Computed values

At the HSE06+D3 level, Cu3Sn4Se2I7 (P3m1, #156) shows a net spin moment of 0.0 μB/atom. According to r2SCAN+rVV10, K2CuBr3 (Pnma, #62) has a net spin moment of 0.0 μB/atom. At the r2SCAN+rVV10 level, PbLa2S4 (Pnma, #62) shows a net spin moment of 0.0 μB/atom. At the r2SCAN level, DyBiOS2 (P4/nmm, #129) (remark: 4f moments left out) shows a net spin moment of 0.0 μB/atom. At the LDA level, KTlBr2 (P4/mmm, #123) shows a net spin moment of 0.0 μB/atom. According to r2SCAN, CsRbGe2Br6 (R3) has a net spin moment of 0.0 μB/atom. At the r2SCAN level, Li5NCl2 (P-6m2, #187) shows a net spin moment of 0.0 μB/atom. At the r2SCAN level, Ca2Pt2Al (C2/c) shows a net spin moment of 0.0 μB/atom. At the r2SCAN+rVV10 level, Sr3Al2As4 (C2/c, #15) shows a net spin moment of 0.0 μB/atom. According to r2SCAN, Li5Mg3Pd5Ge5 (R3m, #160) has a net spin moment of 0.0 μB/atom. According to r2SCAN, Ba2PbO3 (Cm, #8) has a net spin moment of 0.0 μB/atom. According to r2SCAN+rVV10, NaAcSb2S (P4/nmm) has a net spin moment of 0.0 μB/atom. At the r2SCAN level, Tc7Ge (P-6m2, #187) shows a net spin moment of 0.0 μB/atom. At the r2SCAN level, Li6Mg2Si3 (Immm, #71) shows a net spin moment of 0.0 μB/atom. According to r2SCAN, KNi3PbS2 (R-3m, #166) (remark: the magnetic order is undecided) has a net spin moment of 0.1 μB/atom. At the r2SCAN+rVV10 level, AgPb4Te4I (I4/m, #87) shows a net spin moment of 0.0 μB/atom.